Calculated properties

DFT (PBEsol) predicts that rhombohedral NaRuS3 [R-3] has a ΔH_f of -0.51 eV per atom.